DFT results

- rock-salt TiC in Fm-3m, (100) surface: DFT (r2SCAN) work function 4.61 eV [lab value: work function 3.8 eV ((100) face)]
- OsAl in Pm-3m, (100) surface: DFT-PBEsol work function 4.14 eV
- Ga$_2$Ta$_3$ in #127, (100)-oriented surface: DFT (r2SCAN) work function 4.06 eV
- AsSc$_3$Te$_3$ in #11, (100)-oriented surface: DFT (r2SCAN) work function 5.22 eV
- Fe$_2$Pt$_5$ in #15, (201)-oriented surface: DFT (r2SCAN) work function 5.24 eV
- Sc3TiNi4 in P4/mmm, (103) surface, no spin: DFT (r2SCAN) work function 3.56 eV
- GaPaZn in #194, (21$\bar{3}$0)-oriented surface: DFT (r2SCAN) work function 3.99 eV
- TiCo4Al3 in I4/mmm, (100) surface: DFT (r2SCAN) work function 4.80 eV